Calculated properties

According to r²SCAN, RbCr5S8 (C2/m) has a ΔHf of -1.15 eV atom⁻¹.

According to HSE06+D3, LaTiO2N (P212121) has a ΔHf of -2.95 eV atom⁻¹.

At the r²SCAN level, CsPt2Ga2 (I4/mmm) shows a net magnetic moment μ of 0.00 Bohr magnetons per atom.

At the HSE06 level, Sc2Ti2O5Se2 (I4/mmm) shows a calculated E_gap of 1.37 eV.

At the r²SCAN+rVV10 level, Fe2(OH)3Br (Pm) shows a cell volume per atom of 11.8 Å3/atom.

At the r²SCAN level, YMgFe2Co2 (Imm2) shows a ΔHf of -0.04 eV atom⁻¹.

At the r²SCAN+U level, Ba2CoTi2O7 (C2/c) shows a theoretical density of 5.08 g/cm^3 and a decomposition energy ΔEd (compound minus competing phases) of 159 meV per atom.

At the r²SCAN level, TaNi2Zn (Fm-3m) shows a ΔHf of -0.26 eV atom⁻¹.